Simulation summary

crystal & symmetry & theory & result \\
\hline
BiCdO$_{2}$Cl & P2$_{1}$/m & HSE & theoretical band gap 4.15 eV \\
Ba$_{20}$Bi$_{3}$Sc$_{8}$O$_{28}$ & P4/mmm & r²SCAN & surface energy γ of the lowest-energy face in its most stable termination 0.49 J/m^2; WF of the most easily formed facet in its most stable termination 1.26 eV \\
Mo$_{19}$Si$_{5}$B$_{16}$(001) surface & P-4m2 & learned potential, on a structure that it relaxed and DFT didn't & O adsorption energy from a machine-learned potential (geometry optimized with that potential, not DFT) -0.52 eV \\
Ni$_{3}$As$_{5}$ & Cmc2$_{1}$ & r²SCAN & incompressibility 128 GPa \\